DFT results

MgY₂CoC (No. 123), Pd replacing Co (Pd_Co), 1 out of 6 | DFT (r2SCAN) | a: 5.075 Å | lattice parameter c: 3.712 Å | doped-site bond distance d_avg, averaged over the 2 nearest neighbours: 2.028 Å | relative change in volume per atom: 1.415 %
wurtzite MgTe (No. 186) | DFT (PBEsol) | a: 4.563 Å | lattice parameter c: 7.414 Å [lab value: a = 4.53, c = 7.36 Å (wurtzite (B4))]
Cs2TaSI5 (I4mm), Br substituting for S, 1 in 4 | DFT (r2SCAN) | a: 8.169 Å | lattice parameter c: 11.63 Å | mean distance between the dopant and the closest atom: 2.546 Å | relative change in volume per atom: 0.384 %
Pb₄S₃ (No. 12) | DFT (PBEsol) | a: 6.815 Å | length of lattice vector b: 3.949 Å | lattice parameter c: 13.87 Å | volumetric mass density: 8.343 g/cc | average distance from each atom to its closest neighbor: 2.890 Å | mean nearest-neighbour (NN) distance of sulfur for a coordination number of 6: 2.920 Å
Hf₃RuZn₂ (No. 123) | DFT (r2SCAN) | a: 3.251 Å | lattice parameter c: 9.864 Å | volumetric mass density: 12.22 g/cc | average distance from each atom to its closest neighbor: 2.815 Å | minimum distance between any two atoms: 2.802 Å
YCu₃Ga₂ (No. 191), Zn replacing Ga (Zn_Ga), 1 out of 12 | DFT (r2SCAN) | a: 5.242 Å | lattice parameter c: 3.936 Å | doped-site bond distance d_avg, averaged over the 6 nearest neighbours: 2.488 Å | relative change in volume per atom: -0.123 %
Al₇N₂As₅ (No. 8) | DFT (r2SCAN) | a: 6.409 Å | length of lattice vector b: 26.53 Å | lattice parameter c: 3.739 Å
Hf₂IrPd (No. 63) | DFT (r2SCAN) | a: 3.498 Å | length of lattice vector b: 19.37 Å | lattice parameter c: 4.319 Å | volumetric mass density: 14.88 g/cc | average distance from each atom to its closest neighbor: 2.682 Å | minimum distance between any two atoms: 2.644 Å
TaW₃S₇Se (No. 6) | r2SCAN+D3(BJ) | a: 5.588 Å | length of lattice vector b: 3.226 Å | lattice parameter c: 12.37 Å
CrAl (No. 227) | DFT (r2SCAN) | a: 6.036 Å
Nb2CuAl3 (P63/mmc) | DFT (r2SCAN) | a: 5.123 Å | lattice parameter c: 7.952 Å | volumetric mass density: 6.069 g/cc | average distance from each atom to its closest neighbor: 2.621 Å | mean nearest-neighbour (NN) distance of niobium for a coordination number of 16: 2.986 Å
beta-TeO₃, Pd replacing Te (Pd_Te), 1 out of 8 | DFT (r2SCAN) | a: 4.917 Å | lattice parameter c: 13.09 Å | doped-site bond distance d_avg, averaged over the 6 nearest neighbours: 1.961 Å | relative change in volume per atom: -0.573 %
4H-SiC (No. 186), B replacing C (B_C) (site 2 of 2), 1 out of 16 | DFT (r2SCAN) | a: 3.086 Å | lattice parameter c: 10.16 Å | doped-site bond distance d_avg, averaged over the 4 nearest neighbours: 1.944 Å | relative change in volume per atom: 1.421 %
Ge₂Si (No. 141) | DFT (r2SCAN) | a: 3.953 Å | lattice parameter c: 16.73 Å | volumetric mass density: 4.404 g/cc | average distance from each atom to its closest neighbor: 2.405 Å | smallest separation between two non-hydrogen atoms: 2.405 Å
bixbyite In₂O₃ (No. 206), Ag replacing In (Ag_In) (site 1 of 2), 1 out of 16 | DFT (r2SCAN) | a: 10.16 Å | doped-site bond distance d_avg, averaged over the 6 nearest neighbours: 2.200 Å | relative change in volume per atom: -0.033 %
β-MgMoO₄, In replacing Mo (In_Mo) (site 1 of 2), 1 out of 4 | DFT (PBEsol) | a: 10.94 Å | length of lattice vector b: 8.918 Å | lattice parameter c: 7.107 Å | doped-site bond distance d_avg, averaged over the 4 nearest neighbours: 2.021 Å | relative change in volume per atom: 1.696 %
MgNbGa₂ (No. 123), Al replacing Mg (Al_Mg), 1 out of 8 | DFT (r2SCAN) | a: 4.097 Å | lattice parameter c: 3.902 Å | doped-site bond distance d_avg, averaged over the 12 nearest neighbours: 2.814 Å | relative change in volume per atom: -0.495 %
Ge₅Si₃ (No. 38) | DFT (r2SCAN) | a: 3.947 Å | length of lattice vector b: 7.888 Å | lattice parameter c: 11.15 Å
Ga₄Al₃N₇ (No. 8), In replacing Ga (In_Ga) (site 4 of 4), 1 out of 8 | DFT (r2SCAN) | a: 13.78 Å | length of lattice vector b: 3.167 Å | lattice parameter c: 7.757 Å | doped-site bond distance d_avg, averaged over the 4 nearest neighbours: 2.108 Å | relative change in volume per atom: 2.361 %
ZrNb11Mo20 (I4/mmm) | DFT (r2SCAN) | a: 9.070 Å | lattice parameter c: 12.82 Å
K₂H₂AlOF₅ (No. 63), Sn replacing Al (Sn_Al), 1 out of 4 | hybrid DFT (HSE06) | a: 9.901 Å | length of lattice vector b: 8.155 Å | lattice parameter c: 7.742 Å | doped-site bond distance d_avg, averaged over the 6 nearest neighbours: 2.132 Å | relative change in volume per atom: 7.362 %
Ti₂Pt₂NiCuZn₂ (No. 115) | DFT (PBEsol) | a: 4.237 Å | lattice parameter c: 6.111 Å
BaAuSn (P63/mmc), Bi substituting for Sn, 1 in 8 | DFT (r2SCAN) | a: 4.748 Å | lattice parameter c: 9.927 Å | doped-site bond distance d_avg, averaged over the 3 nearest neighbours: 2.844 Å | relative change in volume per atom: 0.516 %
CuAu-ordered CuInS₂ (No. 115), W replacing In (W_In), 1 out of 8 | DFT (r2SCAN) | a: 3.934 Å | lattice parameter c: 5.423 Å | doped-site bond distance d_avg, averaged over the 4 nearest neighbours: 2.312 Å | relative change in volume per atom: -1.122 %
RbKSe₅ (No. 8) | DFT (r2SCAN) | a: 10.81 Å | length of lattice vector b: 8.453 Å | lattice parameter c: 5.184 Å
CuAl₂Se₄ (No. 111), Sb replacing Se (Sb_Se), 1 out of 16 | DFT (r2SCAN) | a: 5.344 Å | lattice parameter c: 5.811 Å | doped-site bond distance d_avg, averaged over the 3 nearest neighbours: 2.676 Å | relative change in volume per atom: 1.305 %
Ru₃Rh₂CoAl₆ (No. 71) | DFT (r2SCAN) | a: 4.176 Å | length of lattice vector b: 5.917 Å | lattice parameter c: 12.53 Å
CrSeI (No. 11) | r2SCAN+rVV10 | a: 6.501 Å | length of lattice vector b: 3.760 Å | lattice parameter c: 6.609 Å
RbCdSbCl₆ (No. 149) | DFT (r2SCAN) | a: 6.898 Å | lattice parameter c: 7.173 Å | volumetric mass density: 2.991 g/cc | average distance from each atom to its closest neighbor: 2.721 Å | mean nearest-neighbour (NN) distance of chlorine for a coordination number of 2: 2.657 Å
Ti₃RuCoCu (No. 99), vanadium replacing Ti (next to 4 Co, 4 Ru and 6 Ti), 1 out of 12 | DFT (PBEsol) | a: 2.996 Å | lattice parameter c: 9.026 Å | doped-site bond distance d_avg, averaged over the 14 nearest neighbours: 2.743 Å | relative change in volume per atom: -0.626 %
Rh4Zn3Sb (I4/mmm), Cd substituting for Sb, 1 in 4 | DFT (r2SCAN) | a: 4.319 Å | lattice parameter c: 12.09 Å | doped-site bond distance d_avg, averaged over the 8 nearest neighbours: 2.702 Å | relative change in volume per atom: -0.167 %
TiRhPdGa (No. 119) | DFT (r2SCAN) | a: 3.984 Å | lattice parameter c: 7.245 Å